Computed values

- Rh6ZnPt [Cmmm]: DFT (PBEsol) (remark: without LO-TO splitting) highest optical phonon frequency at Γ 249 1/cm
- WMoRuNi [Pmm2]: PET-OMat-S (machine-learned potential) (remark: without LO-TO splitting) highest optical phonon frequency at Γ 222 1/cm
- Zr5Se6Te4 [P-3m1]: rVV10 (remark: without LO-TO splitting) highest optical phonon frequency at Γ 236 1/cm
- W4Mo3 [I4/mmm]: EAM (force field) (remark: without LO-TO splitting) highest optical phonon frequency at Γ 232 1/cm
- WRu8 [I4/mmm]: PET-OMat-S (machine-learned potential) (remark: without LO-TO splitting) highest optical phonon frequency at Γ 221 1/cm
- Sn5Ge4Si3 [P3m1]: PET-OMat-S (machine-learned potential) (remark: without LO-TO splitting) highest optical phonon frequency at Γ 350 1/cm
- HgMgS2 [R3m]: DFT (r2SCAN) (remark: without LO-TO splitting) highest optical phonon frequency at Γ 333 1/cm
- Rb2MnI6 [Fm-3m]: SevenNet-l3i5 (machine-learned potential) (remark: without LO-TO splitting) highest optical phonon frequency at Γ 184 1/cm
- PtIr2Ge4 [R-3m]: MACE-MPA-0 (machine-learned potential) (remark: without LO-TO splitting) highest optical phonon frequency at Γ 206 1/cm
- Fe4PtPdNi2 [Cmmm]: MACE-MPA-0 (machine-learned potential) (remark: without LO-TO splitting) highest optical phonon frequency at Γ 226 1/cm
- Ti3Fe2Pt [P4/mmm]: EAM (force field) (remark: doubtful: it relaxed to a cell whose proportions differ from the given one's by over 8%; without LO-TO splitting) highest optical phonon frequency at Γ 259 1/cm
- FeAg2 [Pnma]: MACE-MPA-0 (machine-learned potential) (remark: without LO-TO splitting) highest optical phonon frequency at Γ 210 1/cm
- HgInPTe [R3m]: DFT (PBEsol) (remark: without LO-TO splitting) highest optical phonon frequency at Γ 290 1/cm
- SrPdAuAsSb [P4/nmm]: MACE-MPA-0 (machine-learned potential) (remark: without LO-TO splitting) highest optical phonon frequency at Γ 161 1/cm
- Mn5CoIn6 [Immm]: DFT (PBEsol) (remark: without LO-TO splitting) highest optical phonon frequency at Γ 262 1/cm
- Rb2Pt3S4 [Fmmm], -3% (001) biaxial strain, out-of-plane dimension fixed: DFT (PBEsol) (remark: without LO-TO splitting) highest optical phonon frequency at Γ 393 1/cm
- Mn2FeNi9 [P-3m1]: PET-OMat-S (machine-learned potential) (remark: without LO-TO splitting) highest optical phonon frequency at Γ 290 1/cm
- Ti5WCu4 [P4/mmm]: MACE-MPA-0 (machine-learned potential) (remark: without LO-TO splitting) highest optical phonon frequency at Γ 226 1/cm
- Co2PdCu2 [C2/m]: EAM (force field) (remark: without LO-TO splitting) highest optical phonon frequency at Γ 270 1/cm
- Hf2CAs [P63/mmc]: SevenNet-0 (machine-learned potential) (remark: without LO-TO splitting) highest optical phonon frequency at Γ 439 1/cm
- C24H14N2O2Se2 [P2_1/c]: rVV10 (remark: without LO-TO splitting) highest optical phonon frequency at Γ 3374 1/cm
- CaCrRh2 [P4/mmm]: PET-OMat-S (machine-learned potential) (remark: without LO-TO splitting) highest optical phonon frequency at Γ 247 1/cm
- Cu2MnGeSe4 [I-42m]: PET-OMat-S (machine-learned potential) (remark: without LO-TO splitting) highest optical phonon frequency at Γ 242 1/cm
- Co3Cu5 [P4/mmm]: DFT (r2SCAN) (remark: without LO-TO splitting) highest optical phonon frequency at Γ 269 1/cm
- V7Cu [I4/mmm]: hybrid DFT (HSE06) (remark: without LO-TO splitting) highest optical phonon frequency at Γ 317 1/cm
- Zr2CoSi3 [P6_3/mmc]: SevenNet-0 (machine-learned potential) (remark: without LO-TO splitting) highest optical phonon frequency at Γ 381 1/cm
- beta-BeO, -0.5% biaxial strain parallel to (001): Tersoff (force field) (remark: without LO-TO splitting) highest optical phonon frequency at Γ 2018 1/cm [lab value: unstrained BeO (bromellite, P63mc): highest zone-centre phonon = 1097 cm⁻¹ (Raman)]
- CsK3S2 [P-4m2]: SevenNet-0 (machine-learned potential) (remark: without LO-TO splitting) highest optical phonon frequency at Γ 153 1/cm
- SrCaP4 [C2]: PET-MAD-S 1.6 (machine-learned potential) (remark: without LO-TO splitting) highest optical phonon frequency at Γ 410 1/cm
- La2Pt8P [Amm2]: PET-OMAD-S (machine-learned potential) (remark: without LO-TO splitting) highest optical phonon frequency at Γ 431 1/cm
- Na2HCl [P4/mmm]: PET-OMAD-S (machine-learned potential) (remark: without LO-TO splitting) highest optical phonon frequency at Γ 444 1/cm
- Ti3Pb [Pm-3m]: DFT (PBEsol) (remark: without LO-TO splitting) highest optical phonon frequency at Γ 241 1/cm